amorphous InGaZnO4 (cooled at 3 K/ps), Zn atom (bonded to 4 O; 2.92 Å from the defect) at an O vacancy (charge 0; the missing O was bonded to 1 In, 1 Ga and 2 Zn; nearest metals Zn at 1.7 Å, Ga at 1.8 Å, Zn at 2.3 Å, In at 2.4 Å and Zn at 2.9 Å) / r2SCAN (remark: such values missed their lab check; a learned potential made the glass) / quadrupole coupling C_Q of ⁶⁷Zn -20.6 MHz / field-gradient asymmetry η 0.17